Calculated properties

r²SCAN on r²SCAN+rVV10 geometries run on hydroxylated monoclinic HfO2(-111), with 2.3 terminal OH, 2.3 bridging OH and 2.3 H2O per nm², C atom (in C12H33HfN4; bonded to 3 H and N; C-N 1.46 Å; one of 3 alike) of reacted Hf(NEtMe)4 (turned into C12H33HfN4 (with H from the slab, on Hf and O)), coverage 0.76 per nm² (remark: other products may be lower) finished: ground-state partial charge on C from Bader analysis = 0.41 e, Bader charge on core-ionised C, counting the hole's positive charge = -0.76 e, gain in QTAIM electron population of the adsorbate due to the core hole (exaggerates the charge transfer) = 0.14, range of initial-state C 1s core-level shifts among like atoms (max − min) = 0.23 eV
DD-r²SCAN run on wurtzite gallium nitride, complex of F on the N site and Mn on the Ga site, spin state with total moment 4 μB for defect charge 0 and 5 μB for defect charge -1 (remark: one charge is never the lowest (negative U); may be a broken-symmetry spin state; it has rearranged away from the named sites; such values missed their lab check) finished: Franck–Condon relaxation energy in charge state 0 after a vertical transition from charge state -1 = 1.32 eV, Huang–Rhys factor in charge state 0, starting from the geometry of charge state -1 = 61, 1D effective phonon energy ħΩ, charge 0, 0/-1 CCD = 20 meV, 1D effective phonon energy ħΩ, charge -1, 0/-1 CCD = 22 meV, luminescence band width at 0 K for capture of a hole by the defect with charge -1 = 0.43 eV
DFT-r2SCAN run on cubic Mo (molybdenum) in #229, (100) cleavage through a layer of substitutional Ag on Mo sites, Ag areal density 2.52 nm⁻², i.e. 1 per 4 in-plane primitive cells, uncharged cell, interlayer spacing 1.58 Å at the cut (remark: not checked against measurements; r2SCAN probably overstates the clean faces' magnetism) finished: energy per unit cross-sectional area to cleave into two relaxed surfaces = 5.67 J/m²
DFT-HSE06 run on an O vacancy near the interface of SiO2 on Si0.75Ge0.25(001) strained to Si, 0.4 Å into the amorphous SiO2 from interface 1, at a site bonded to 2 Si (remark: one site in one model; one charge is only metastable; this method missed its lab check; includes rebonding) finished: total mass-weighted displacement, +2/0 = 12.9 amu^½ Å
DFT-r2SCAN run on amorphous gallium-zinc oxide (1:2 Ga:Zn), O atom (bonded to 1 Ga and 3 Zn; 3.89 Å from the defect) at an O vacancy (charge 0; the missing O was bonded to 1 Ga and 3 Zn; nearest metals Ga at 1.4 Å, Zn at 2.0 Å, Zn at 2.4 Å, Zn at 2.5 Å and Ga at 3.4 Å) (remark: not checked against measurements; a learned potential made the glass; includes a lasting rearrangement of the glass; with the core hole its sign may differ) finished: initial-state O 1s core-level binding energy shift relative to the O average in the defect-free film = -0.12 eV, initial-state O 1s core-level shift (CLS) from the same atom's binding energy in the pristine structure = -0.56 eV
G0W0@ωB97X-D3(BJ)//ωB97X-D3(BJ) run on gaseous Nb(OEt)3, name: triethoxoniobium (remark: not checked against measurements) finished: binding energy of occupied level 13, counted from the highest, with levels of like energy grouped = 20.3 eV, binding energy of occupied level 14, counted from the highest, with levels of like energy grouped = 23.9 eV, binding energy of occupied level 15, counted from the highest, with levels of like energy grouped = 30.1 eV
optB88-vdW on rev-vdW-DF2 geometries run on bare CoSi2(111), ending in a Si-Co-Si trilayer, ordered monolayer of the phosphonic acid C12H27O3P (R-PO(OH)2 → RPO3H* + ½ H2, R = dodecyl) (remark: not checked against measurements; a small difference, which magnifies errors; at one density or more, a proton has passed between the heads, so the equation gives their average form; at one density or more, includes a rearrangement of the surface) finished: differential reaction energy per molecule from 3.28 to 4.10 molecules/nm² (negative = favorable) = -3.2 eV
rev-vdW-DF2//r²SCAN+rVV10 run on β-ZrF4(100), ligand transfer F* + AlCl(CH3)2 → CH3* + AlFCl(CH3), which hands CH3 to a top Zr atom (originally bonded to 6 F; already with 1 CH3 in place of as many F), 1.54 nm² cell (remark: not checked against measurements; the product has a lower form) finished: reaction energy from the separated reactants to the separated products = 0.94 eV, product desorption energy = 1.38 eV
BEEF-vdW on rescaled rev-vdW-DF2 geometries run on N absorbed interstitially just under the (110) surface of Nb, 1.6 nitrogen atoms per nm², in the most stable of the sites lying 2.15 to 4.3 Å under the surface (remark: the same calculation in rev-vdW-DF2 missed its lab check on pure metals) finished: formation energy of absorbed N from gas-phase NH₃ with 3/2 H₂(g) as by-product (negative means exothermic) = -1.48 eV, energy with respect to surface-adsorbed N = 0.16 eV
r²SCAN molecular dynamics run on clean Si(100)-p(2×2) buckled-dimer surface after addition of 5.1 Br atoms per nm², recoil ejection of SiBr from the surface, COM kick to SiBr along the outward normal, 3 Si-Si bonds to slab, group's Si at depth 2.10 Å from topmost atom, A_cell = 1.18 nm², T = 0 K (remark: not checked against measurements) finished: estimated outward kinetic energy of the ejected SiBr after a recoil of 17.2 eV = 8.10 eV, estimated outward kinetic energy of the ejected SiBr after a recoil of 21.41 eV = 13.33 eV
DFT-PBEsol run on Zr in P63/mmc, Zn on Zr's site at the prismatic ⟨a⟩ edge dislocation, Burgers vector 1/3⟨11-20⟩, line along [0001], glide plane (1-100), one defect per 10.2 Å of line finished: nearest-neighbor distance of Zn in the bulk = 3.08 Å, Löwdin atomic charge on Zn (bulk) = 1.04 e
BEEF-vdW on rev-vdW-DF2 geometries run on clean Rh(111), ordered monolayer of the alcohol C8H18O (R-OH → RO* + ½ H2, R = octyl), 1-molecule cell, 4.02 molecules/nm² (remark: this kind of calculation missed its lab check; such changes were mostly too negative) finished: Φ_coated − Φ_uncoated = -1.87 eV
r²SCAN+rVV10 run on one Ca atom on suspended single-layer 1H-MoSe₂ with one O substituting for Se on the upper side (remark: not checked against measurements; assumes that the spin changes freely) finished: through-sheet diffusion barrier from above, starting at the landing site = 4.17 eV, E_b(bottom→top) through the sheet, referenced to the landing site = 3.16 eV, activation energy for penetration of the sheet from its lowest-energy site = 4.25 eV
PBEsol (partly with r²SCAN force constants) + T-matrix run on rock-salt magnesium oxide, Ge on the Mg site, q = +2 (remark: not checked against measurements; the defect's scattering is probably a little low; a charged defect's resonance can depend on the cell's size) finished: ν_res, lowest resonant scattering frequency of phonons, sharp or broad, from phase shifts = 11 THz
TASK run on an O vacancy near the interface of amorphous Al2O3 on ZnO(11-20), 4.2 Å into the amorphous Al2O3 from interface 1, at a site bonded to 3 Al (remark: one site in one model; shallow levels aren't counted; a lower structure may be missing) finished: q (E_VBM ≤ E_F ≤ E_CBM, ZnO) = 2 e
harmonic transition-state theory on RPBE//rev-vdW-DF2 run on elementary step AlClI* → AlI* + Cl* on the Al/Cu-terminated θ-CuAl₂(101) surface (remark: the surface itself rearranges) finished: log10 k_f(200 °C) in s⁻¹ = 8.7, log10 k_f(300 °C) in s⁻¹ = 9.3, log10 k_f(400 °C) in s⁻¹ = 9.8, base-10 logarithm of the per-site reverse rate constant in s⁻¹ at 300 °C and unit coverages = 8.4
r²SCAN+rVV10//rev-vdW-DF2 run on AlCl3 adsorbed on Al-terminated RuAl(100) precovered with 1.9 chd per nm², 1.61 nm² cell, chd: 1,3-cyclohexadiene (remark: the same calculation in rev-vdW-DF2 missed its lab check on clean surfaces; the clean surface's cell may differ in width) finished: change in adsorption energy relative to the clean surface (positive = weaker binding) = -0.18 eV
DFT-r2SCAN run on rock salt Zn0.67Mg0.33O with Y on 12.5% of the cation sites and compensating vacancies on 6.25% of the cation sites, stress-free, one quasi-random Zn23Mg16Y6O48 cell (remark: the same calculation in r2SCAN+rVV10 missed its lab check) finished: energy referenced to the wurtzite polymorph = -24.1 meV per formula unit
HSE06//r²SCAN+rVV10 run on SrO-terminated (001) face of tetragonal SrTiO₃, bare to begin with, after each of 7.4 O per nm² is replaced by 2 Cl, 1.21 nm^2 surface supercell (remark: a rebuilt layer, which a real surface needn't reach) finished: vacuum level shift relative to the unmodified surface, referenced to the electrostatic potential deep in the slab = 4.33 eV
RPBE run on rock-salt tantalum carbide in #225, complex of B on the C site and a vacancy on the C sublattice, ground-state configuration along the migration path (remark: a rival form or path lies close; not checked against measurements) finished: algebraically smallest eigenvalue of P_ij, the elastic dipole tensor (positive if the crystal expands) = 0.7 eV, second-largest principal component of the elastic dipole tensor (positive if the defect expands the lattice) = 0.9 eV, P_1 (elastic dipole principal values ordered P_1 ≥ P_2 ≥ P_3, positive for dilatation of the crystal) = 0.9 eV
RPBE//rev-vdW-DF2 run on reaction Al(N(CH3)2)(EtCp)* → Al(EtCp)* + N(CH3)2* on Al-terminated NiAl(100) (remark: an adsorbate's ring lies on the surface, and has nearly left its metal) finished: E_a from the adsorbed reactant = 1.03 eV
r²SCAN+rVV10 on rescaled rev-vdW-DF2 geometries run on atomic Si on the N-terminated ε-TaN(10-11) surface, 1.2 Si atoms/nm², most stable site (remark: the same calculation in rev-vdW-DF2 missed its lab check on pure metals) finished: adsorption energy of Si relative to elemental solid Si, negative if exothermic = -0.34 eV
RPBE//rev-vdW-DF2 run on reaction SiH3CH3* → CH3* + SiH3* on Si-terminated IrSi(011) (axes b < a < c) precovered with 5.1 F per nm², cell cross-section 1.57 nm^2 (remark: the barrier may be too high, as the path starts above the reactants' lowest state; the surface itself rearranges; the layer rearranges into a higher form than its reference, and a lower one may exist; the clean surface's value is doubtful) finished: transition-state energy relative to that on the clean surface, both referenced to the gas phase = 1.45 eV
LC-ωPBE-D3(BJ)/SMD//B3LYP-D4 run on aqueous cleavage of the Si-O bond of Si(C(CH3)3)(OH)2-OSiH3 (a cluster model of a low-k film or a silane's monolayer) by acid hydrolysis with H3O⁺, 3 added explicit waters, c(etchant) = 1 mol/L, along the associative path (remark: this method missed its lab check; probably too high, as the hydronium must stay beside the bond) finished: ΔG of the reactant complex vs. separated reactants (25 °C) = 31.4 kJ mol⁻¹, ΔG_TS1 vs. isolated reactants (Si–O bond making plus 2 H transfers, T = 25 °C) = 105.9 kJ mol⁻¹, free energy of the adduct intermediate relative to the isolated reactants at 25 °C = 102.9 kJ mol⁻¹, ΔG_PC relative to isolated reactants (T = 25 °C) = 52.0 kJ mol⁻¹